According to r2SCAN+rVV10, the (01-15) surface of SnBi2Sb2 (space group R-3m) has a surface energy of 0.43 J/m2.